We ran DFT-r2SCAN on a (111)-oriented cubic nickel disilicide surface in Fm-3m, cubic (fluorite-type structure, 15.5 Å slab, relaxed in the 1×1 cell, cut between atomic planes 1.55 Å apart, with Si outermost on both sides, for the outermost Si atom) and found that its outward displacement from the bulk site is -0.10 Å, its lateral displacement from the bulk site is 0.00 Å, its Bader charge is 0.38 e and its shortest Si-Ni distance is 2.31 Å.
When tin on the Al sublattice at the Σ3 (112)[1-10] symmetric tilt grain boundary in RuAl with the CsCl structure (areal solute density 1.15 atoms/nm²) is calculated with RPBE (remark: not checked against measurements), the segregation energy from the same sort of site in bulk RuAl (negative if bound) (most stable site) is -0.12 eV.
We ran harmonic transition-state theory on rev-vdW-DF2 on the elementary step CH₂CH(CH)O* + * → CH₂CH(C)O* + H* on Mo(111) (remark: this method missed its lab check on barriers) and found that its log10 of the forward rate constant in s⁻¹ (200 °C) is 11.5, its log10 of the forward rate constant in s⁻¹ (300 °C) is 11.7, its log10 of the forward rate constant in s⁻¹ (400 °C) is 11.9 and its log10 of the backward rate constant in s⁻¹ (300 °C, per site at unit coverages) is 4.4.
We ran ωB97M-V/SMD//B3LYP-D4 on the first transition state in the aqueous oxidation of the Si-Si bond of Si(OH)3-SiH3 (a cluster model of silicon) by peracetic acid (3 further explicit waters, etchant at 1 mol/L, multistep oxidation; at this point: Si-O forms) and found that its Si-Si Wiberg bond order (bond to the leaving group) is 0.90, its intrinsic atomic orbital charge on the central Si is 1.51 e, its intrinsic atomic orbital charge on the leaving Si is 0.31 e and its Si-O Wiberg bond order (forming bond) is 0.19.